DFT results

Formula & Symmetry & Method & Remark & Electron effective mass [electron masses] \\
\hline
B2O6PbZr & R-3 & r2SCAN meta-GGA & doubtful & 1.16 \\
MgPb3Se2Te2 & R3m & DFT (PBEsol) & - & 0.20 \\